First-principles data

hexagonal Nb6Mn6ZnGaSi4 [P-62m, #189], double counting: fixed, bands: r2scan, kelvin: 600; r²SCAN+DMFT at 600 K with a fixed double counting, paramagnetic; DMFT spectral gap in the paramagnetic state 0.0 eV; largest long-lived local moment of the paramagnet along a single axis from dynamical mean-field theory 0.99 μB; maximum instantaneous local moment along a single axis (DMFT) 2.27 μB
tetragonal RhIn3 [P4_2/mnm, #136]; r²SCAN+DMFT at 600 K with a fixed double counting, paramagnetic; DMFT spectral gap in the paramagnetic state 0.0 eV; m*/m_band (DMFT) 1.05; Sommerfeld constant per formula unit calculated within DMFT 2.0 mJ/(mol K²); maximum instantaneous local moment along a single axis (DMFT) 1.15 μB; largest long-lived local moment of the paramagnet along a single axis from dynamical mean-field theory 0.00 μB